tetragonal CsAuI3 perovskite [I4/mmm], (101)-oriented surface, outermost layer a half layer of Cs, subsurface I and, on the other side, outermost layer a half layer of Cs, subsurface 2 I by r2SCAN+rVV10 -> surface energy averaged over both terminations 0.25 J/m², average isotropic surface stress (positive = tensile) 0.2 N/m
CuGaTeSe [Cc], (11-1) surface, ending in Se over Ga and, on the other side, ending in Cu over Se by r2SCAN+rVV10 -> surface energy averaged over both terminations 0.59 J/m², average isotropic surface stress (positive = tensile) -0.2 N/m
Sc5Ir4Ag [P4/mmm], (001) surface, ending in Sc over Ir, Sc, Ir, Sc, Ir, Sc and Ir and, on the other side, ending in Ag over Sc by r²SCAN -> surface energy averaged over both terminations 1.22 J/m², average isotropic surface stress (positive = tensile) 1.6 N/m
Ca10Pt7Si3 [P63/mcm], (10-11) surface, ending in Ca over Pt, Ca, Ca and Ca and, on the other side, ending in CaPt over Ca, PtSi, Pt, Ca and Ca by r²SCAN -> surface energy averaged over both terminations 1.08 J/m², average isotropic surface stress (positive = tensile) 0.6 N/m
hexagonal NiTa3S6 [P6322], (10-11)-oriented surface, outermost layer S, subsurface Ta, S, S, Ta, S, S, Ta, S and Ni and, on the other side, outermost layer S, subsurface Ta, S, S, Ta, S and Ni by r²SCAN -> surface energy averaged over both terminations 1.34 J/m², average isotropic surface stress (positive = tensile) 0.3 N/m
DyCoGa5 [P4/mmm], (101) surface, ending in Dy over Ga and, on the other side, ending in Ga over Ga and CoGa by r²SCAN -> surface energy averaged over both terminations 1.39 J/m², average isotropic surface stress (positive = tensile) 1.9 N/m
monoclinic CdSbS2Br [C2/m], (001)-oriented surface, outermost layer S, subsurface Sb and, on the other side, outermost layer Br, subsurface Cd by r²SCAN -> surface energy averaged over both terminations 0.16 J/m², average isotropic surface stress (positive = tensile) 0.3 N/m
NbMo4 [C2/m], (100) surface, ending in Mo over Mo, Mo and Mo and, on the other side, ending in Nb over Mo by r²SCAN -> surface energy averaged over both terminations 3.08 J/m², average isotropic surface stress (positive = tensile) 3.1 N/m